DFT results

Calculations on the (111) intrinsic stacking fault in a zinc-blende Ga₀.₇₅Al₀.₂₅P random alloy (before any segregation) with HSE06 on r2SCAN geometries (remark: the same calculation in r2SCAN missed its lab check) yield a fault energy γ of 34.1 mJ/m².
Calculations on one NH3 molecule in phosphosilicate glass (PSG) with P:Si = 1:8 (Si₃₂P₄O₇₄ model) (within a ring of 8 Si, 1 P and 9 O at a single cell's bottleneck, centred 1.62 Å from the nearest atom of the undeformed glass, tightest contact 1.88 Å between N and Si) with transition-state theory on r2SCAN+rVV10 (remark: not checked against measurements; the glass is a bond-switching model; may hold only below about 10^3 Pa; a lower path may be missing; uncertain by an order of magnitude or more; a real film may be far more permeable) yield a log10 P at 25 °C for that cell (dilute-gas permeability P in mol/(m·s·Pa)) of -24.1.
With transition-state theory on RPBE//r2SCAN+rVV10, we obtain for the etch step (*O)2SiF2 + H(g) → (*O)SiHF2 + *O• (H• breaking the Si-O back bond, from the Si side; once the site has reacted with 1 HF) on α-cristobalite SiO2(101) with 4.9 F per nm² (1.63 nm² cell) (remark: r2SCAN+rVV10 missed its lab check on barriers; semilocal DFT tends to lower or remove radicals' barriers) a log10 of the rate in s⁻¹ at which a free site reacts over the barrier with the gas at 1 Torr, 25 °C of -30.5, a log10 of the rate in s⁻¹ at which a free site reacts over the barrier with the gas at 1 Torr, 250 °C of -15.2 and a log10 of the rate in s⁻¹ at which a free site reacts over the barrier with the gas at 1 Torr, 600 °C of -7.2.
Calculations on the decomposition step of surface-bound cyclic CH(O)CHCHCHCHCH to cyclic CCH(O)CHCHCHCH plus adsorbed H on Mo(111) with RPBE//rev-vdW-DF2 yield an activation energy from the adsorbed reactant of 0.80 eV.
With r2SCAN+rVV10, we obtain for the ligand transfer F* + NbCl5 → Cl* + NbFCl4, which hands Cl to a top Hf atom (originally bonded to 5 F and 3 O) on fluorinated monoclinic HfO2(-111), with 18.3 F per nm² (1.31 nm² cell) (remark: this method missed its lab check on barriers; a higher saddle may lie on the way; the product has a lower form; the starting site has a lower form; the surface is metastable, as it has a lower form) a highest overall barrier between any state and a later state, with the desorption step counted of 1.54 eV.
Calculations on the gas-phase dissociative electron attachment e⁻ + ScHEt2 → ScEt2⁻ + H with CCSD(T)//ωB97X-D3(BJ) (remark: not checked against measurements; spin-contaminated) yield a thermochemical threshold E_th(0 K) of 2.39 eV.
Calculations on [Ni(C₂H₈N₂)(OH)(H₂O)₃]⁺(aq) (octahedral, triplet, ligand bound by 2 amine N; ligand, in any protonation state: ethylenediamine) with B3LYP-D4/C-PCM with no outer waters yield a shortest bond length from Ni to the ligand's amine N of 2.090 Å, a longest bond length from Ni to the ligand's amine N of 2.095 Å, a Ni–O(hydroxide) bond distance of 2.027 Å, a shortest Ni–O(aqua) bond length of 2.156 Å and a largest Ni–O_w bond distance of 2.221 Å.
Calculations on the Ru_Ta defect in bcc Ta with RPBE (remark: the same calculation in PBEsol missed its lab check) yield an isotropic elastic dipole (positive for lattice expansion) of -6.5 eV.
With BEEF-vdW on rescaled rev-vdW-DF2 geometries, we obtain for H absorbed interstitially just under the (110) surface of Cu (H: 1.8 at./nm², strongest-binding site 2.15–4.3 Å deep) (remark: the same calculation in rev-vdW-DF2 missed its lab check on pure metals) an absorption energy of H relative to ½ H₂(g) (negative = exothermic) of 0.69 eV and a ΔE vs. H(ads) of 0.58 eV.
Calculations on the etch step *Ga + *NH2 + HF(g) → *Ga-F + NH3(g) (HF turning NH2 into NH3) on GaN(10-10) surface with one NH₂ on every surface Ga atom and one H on every surface N atom (A_cell = 0.99 nm²) with HSE06-D3(BJ)//r2SCAN+rVV10 (remark: the saddle covers only a later part of the step) yield a computed electronic gap of the thin slab model at the TS geometry, counting surface states of 3.56 eV.
With transition-state theory on r2SCAN+rVV10 with rev-vdW-DF2's prefactor, we obtain for one platinum atom adsorbed on the bare (001) face of β-phase Mo₂N (remark: this method missed its lab check on barriers; the slab's magnetism may be an artefact) a k_hop per path along the easiest direction (T = 25 °C) of 1.9e-16 s⁻¹, a k_hop per path along the easiest direction (T = 100 °C) of 8.9e-11 s⁻¹, a k_hop per path along the easiest direction (T = 250 °C) of 0.00026 s⁻¹ and a k_hop per path along the easiest direction (T = 400 °C) of 1.0 s⁻¹.
With a mean-field microkinetic model on r2SCAN+rVV10//rev-vdW-DF2 (worse than guessing on published processes), we obtain for thermal ALD of RuAl on Al-terminated RuAl(100) from RuH2(PF3)4, then Al(CH3)2Cl, then H2 (doses: 10 Pa for 2 s then 100 Pa for 10 s then 100 Pa for 10 s, with 5 s purges) (remark: this model missed its lab check; growth from the precursor alone may be false; no growth of RuAl, with solid C favoured; that may be false, as this functional puts deposition too far uphill; not yet steady) a net Al loading per cycle at T = 200 °C of 0.025 atoms/nm² and a net Ru loading per cycle at T = 200 °C of 0.00 atoms/nm².
Calculations on N₂H₄(ads) on clean Ru(0001) (associative (non-dissociative) adsorption at 0.99 nm⁻²) with RPBE yield a shortest N_ads–Ru_surf bond distance of 2.25 Å.
With PBE0-D3(BJ)//ωB97X-D3(BJ), we obtain for the gas-phase dissociative ionization e⁻ + ZrH2F → ZrHF + H⁺ + 2 e⁻ (remark: not checked against measurements) a thermochemical threshold E_th(0 K) of 16.65 eV.
Calculations on Si [Fd-3m, #227] (under uniaxial tension along [211], all other stress components relaxed) with r²SCAN yield a length of the most stretched Si–Si bond at 0% tensile strain of 2.356 Å, a length of the most stretched Si–Si bond at 1% tensile strain of 2.367 Å, a length of the most stretched Si–Si bond at 2.5% tensile strain of 2.387 Å, a length of the most stretched Si–Si bond at 5% tensile strain of 2.420 Å, a length of the most stretched Si–Si bond at 7.5% tensile strain of 2.460 Å and a length of the most stretched Si–Si bond at 10% tensile strain of 2.501 Å.
With r²SCAN, we obtain for W at the Cu/β-Si₃N₄ coincidence phase boundary, (111) plane of Cu against (0001) plane of β-Si₃N₄ (0.50 nm² of interface per solute atom, surface cell ratio 9:1, relative rotation 0°, residual Si₃N₄ strain -0.3% / -0.3%) (remark: not checked against measurements; an idealized interface, with no sites tried inside the Si3N4) an energy change on moving the solute from a substitutional site in bulk Cu to the most stable segregation site of -0.59 eV.